According to detailed balance with unit sticking on r2SCAN+rVV10//rev-vdW-DF2, cyclopentadiene on the Ir(100) surface (remark: the same calculation in rev-vdW-DF2 missed its lab check on binding energies) has a base-10 logarithm of the desorption rate constant in s⁻¹ at 200 °C of -17.5, a base-10 logarithm of the desorption rate constant in s⁻¹ at 300 °C of -11.2 and a base-10 logarithm of the desorption rate constant in s⁻¹ at 400 °C of -6.8.
At the detailed balance with unit sticking on r2SCAN+rVV10//rev-vdW-DF2 level, AlH(CH3)F on Al/Ru-terminated RuAl(110) (remark: the same calculation in rev-vdW-DF2 missed its lab check on binding energies; some starts fell apart, so it may be short-lived; the slab's lower magnetic state isn't used) shows a base-10 logarithm of the desorption rate constant in s⁻¹ at 200 °C of -15.2, a base-10 logarithm of the desorption rate constant in s⁻¹ at 300 °C of -9.6 and a base-10 logarithm of the desorption rate constant in s⁻¹ at 400 °C of -5.7.
According to detailed balance with unit sticking on rev-vdW-DF2, AlCpI2 adsorbed on Al/Cu-terminated η2-CuAl(001) (axes b < c < a) (remark: this method missed its lab check on binding energies; an adsorbate's ring lies on the surface, and has nearly left its metal) has a base-10 logarithm of the desorption rate constant in s⁻¹ at 200 °C of -9.2, a base-10 logarithm of the desorption rate constant in s⁻¹ at 300 °C of -4.2 and a base-10 logarithm of the desorption rate constant in s⁻¹ at 400 °C of -0.8.
According to detailed balance with unit sticking on rev-vdW-DF2, CH4* on Al-terminated NiAl(100) (remark: this method missed its lab check on binding energies) has a base-10 logarithm of the desorption rate constant in s⁻¹ at 200 °C of 11.6, a base-10 logarithm of the desorption rate constant in s⁻¹ at 300 °C of 11.5 and a base-10 logarithm of the desorption rate constant in s⁻¹ at 400 °C of 11.5.
At the detailed balance with unit sticking on r2SCAN+rVV10//rev-vdW-DF2 level, BH2OC(CF3)(CHC(CF3)(O))(ads) on Rh(100) (remark: the same calculation in rev-vdW-DF2 missed its lab check on binding energies; a lower, chelated state may have been missed; some starts fell apart, so it may be short-lived) shows a base-10 logarithm of the desorption rate constant in s⁻¹ at 200 °C of -17.6, a base-10 logarithm of the desorption rate constant in s⁻¹ at 300 °C of -11.3 and a base-10 logarithm of the desorption rate constant in s⁻¹ at 400 °C of -7.0.
According to detailed balance with unit sticking on RPBE//rev-vdW-DF2, CH3CHCHN(CH3)CH3* on Al-terminated Ni2Al3(10-11) (remark: the same calculation in rev-vdW-DF2 missed its lab check on binding energies) has a base-10 logarithm of the desorption rate constant in s⁻¹ at 200 °C of 10.0, a base-10 logarithm of the desorption rate constant in s⁻¹ at 300 °C of 11.7 and a base-10 logarithm of the desorption rate constant in s⁻¹ at 400 °C of 12.8.
At the detailed balance with unit sticking on optB88-vdW//rev-vdW-DF2 level, CH3CHCHN(CH3)CH3(ads) on the mixed Ni–Si termination of NiSi(010) (unit cell edges b < a < c) (remark: the same calculation in rev-vdW-DF2 missed its lab check on binding energies) shows a base-10 logarithm of the desorption rate constant in s⁻¹ at 200 °C of -0.5, a base-10 logarithm of the desorption rate constant in s⁻¹ at 300 °C of 3.0 and a base-10 logarithm of the desorption rate constant in s⁻¹ at 400 °C of 5.4.
At the detailed balance with unit sticking on optB88-vdW//rev-vdW-DF2 level, the CH3CH(CH3)OH/Pt(111) adsorption system (remark: the same calculation in rev-vdW-DF2 missed its lab check on binding energies) shows a base-10 logarithm of the desorption rate constant in s⁻¹ at 200 °C of 8.4, a base-10 logarithm of the desorption rate constant in s⁻¹ at 300 °C of 9.7 and a base-10 logarithm of the desorption rate constant in s⁻¹ at 400 °C of 10.6.